DFT results

1. Ti₂Cu₃Ag (P-6m2): PET-OMAD-S (machine-learned potential) formation energy per atom -0.05 eV per atom
2. La2O3 (R-3c): DFT (PBEsol) formation energy per atom -3.41 eV per atom; vs observed: La2O3 (P-3m1): formation enthalpy -1794.1 kJ/mol, or -3.7189 eV/atom (298 K)